Computed values

| compound | system | method | remark | result |
|---|---|---|---|---|
| amorphous In-Ga oxide (In:Ga = 2:1) | In atom (bonded to 6 O; 3.23 Å from the defect) at interstitial H (charge -1; as H on metal; nearest metals Ga at 1.8 Å, In at 1.9 Å, Ga at 2.5 Å, Ga at 2.9 Å and Ga at 3.1 Å) | LAK on r²SCAN geometries | such values missed their lab check, which had only other elements; a learned potential made the glass; usually not the lowest form at this charge | ¹¹⁵In C_Q -179 MHz |
| β-Si₃N₄(0001) with NH₂ and NH coverages of 6.0 and 6.0 nm⁻² | band of the twist of NH2 bonded to Ru and Si (mixed with the rock of CH3 bonded to C; 2 modes per cell) at the reacting site after the step Ru(dmbd)(CO)3 → Ru(dmbd)(CO)2* + CO (dmbd = 2,3-dimethylbutadiene), cell area 1.5 nm² | PBEsol | not checked against measurements; the product may have lower forms | integrated IR absorption intensity per cell, polarised along the surface normal 17 km/mol |
| the gas-phase protolysis Ta(OH)2I3 + H2O → Ta(OH)3I2 + HI | - | ωB97X-D3(BJ) | - | length of the reacting Ta–I bond in the first reactant 2.70 Å; Mayer bond index for the Ta-I bond that reacts in the first reactant 1.01; net charge on the Ta atom in reactant 1 by Hirshfeld partitioning 0.54 e; length of the hydrogen–oxygen bond that reacts in the second reactant 0.96 Å; second-reactant Mayer bond order for the H–O bond that undergoes reaction 1.00 |
| the aqueous cleavage of the Si-N bond of SiH(OH)2-NHSiH3 (a cluster model of silicon nitride) by H2PO4⁻ | 3 further explicit waters, etchant at 1 mol/L, associative path | B3LYP-D4/C-PCM | this method missed its lab check; ωB97M-V's Si-N barriers are far below those from measured etch rates | Gibbs free energy at 25 °C of the upper point relative to the lower point (points taken from the ωB97M-V barrier) 60.8 kJ/mol |